Calculations on the (100) surface plane of Sc3NiC4 [Immm] (t_film = 3.4 Å) with r2SCAN yield a surface energy of 1.99 J/m2.

Calculations on the (10-10) surface plane of Pd2Au3CuSn6 [P-3m1] (t_film = 10.9 Å) with PBEsol yield a surface energy of 0.88 J/m2.